β-Si3N4 in P63/m, Au on Si's site, charge 0, spin 1/2, about C1 symmetry, nucleus: N with 3 Si at 1.73 to 1.74 Å, 2.67 Å from the atom with the most spin
functional: HSE06
remark: the ground state is unsure
isotropic ¹⁴N hyperfine coupling a: 3.70 MHz
axial ¹⁴N hyperfine coupling b (A∥ = a + 2b): 1.73 MHz
quadrupole coupling eQVzz/h of ¹⁴N: -2.21 MHz
field-gradient asymmetry η: 0.21
net spin on the atom (in its Voronoi cell): 0.029 electrons
net s spin on the atom (in its PAW sphere): 0.002 electrons